Simulation summary

Q: What does r²SCAN + defect scattering theory give for Ge(Co) in Co1 Si2 in Fm-3m, No. 225 (remark: not checked against measurements)?
A: The specific residual resistivity (dilute limit) is 5.80 μΩ cm per at.%.

Task: estimate the ωB97M-V/SMD//B3LYP-D4 result for the second transition state in the aqueous cleavage of the Ge-Ge bond of Ge(OH)3-GeH3 (a cluster model of germanium) by F⁻ (3 further explicit waters, etchant at 1 mol/L, associative path; at this point: Ge-Ge breaks).
Answer: Wiberg bond index of the Ge–Ge bond to the leaving group 0.13, IAO partial charge of the central Ge 1.78 e and IAO charge on the leaving Ge -0.34 e

Q: What does HSE06 hybrid DFT give for interstitial F next to interstitial H in α-quartz SiO2 in P3221 (charge +1, spin 1/2, about C1 symmetry, nucleus: F with 1 Si at 1.63 Å, part of the defect, 2.08 Å from the atom with the most spin) (remark: HSE06, which gave the structure, may spread the hole too far; in a test radical the isotropic part was over 25% off the all-electron value)?
A: The ¹⁹F principal hyperfine coupling constant (smallest in magnitude) is -68.5 MHz, the ¹⁹F principal hyperfine coupling constant (intermediate in magnitude) is -72.7 MHz, the largest-magnitude ¹⁹F HFC tensor principal component is 767 MHz and the core-polarization contribution to the isotropic ¹⁹F hyperfine constant is -196 MHz.

Q: What does B2GP-PLYP-D3(BJ)//ωB97X-D3(BJ) give for dissociative electron attachment to gas-phase GeBr2I2 yielding Br⁻ and GeBrI2 (remark: not checked against measurements)?
A: The 0 K thermochemical threshold energy is -0.26 eV.